Calculated properties

When tetragonal P42/nmc Hf0.5Zr0.5O2 with Ti substituting 12.5% of the cations (Hf14Zr14Ti4O64 SQS supercell, one configuration, matched to the polar phase's (001) plane at -2% biaxial strain, own lowest-energy orientation) is calculated with r²SCAN+rVV10 (remark: the tetragonal cell is distorted, and is tetragonal only on average), the Born effective charge Z* of Ti (average) is 5.27 e, the Born effective charge Z* of Hf (average) is 5.32 e, the Born effective charge Z* of Zr (average) is 5.38 e and the Born effective charge Z* of O (average) is -2.67 e.

We ran r²SCAN+rVV10 on the polar Pca2₁ phase of Hf0.75Zr0.25O2 with 6.25 cat.% Ti (fully relaxed, single Hf23Zr7Ti2O64 SQS) and found that its Born effective charge Z* of Ti (average) is 5.21 e, its Born effective charge Z* of Hf (average) is 5.25 e, its Born effective charge Z* of Zr (average) is 5.33 e and its Born effective charge Z* of O (average) is -2.63 e.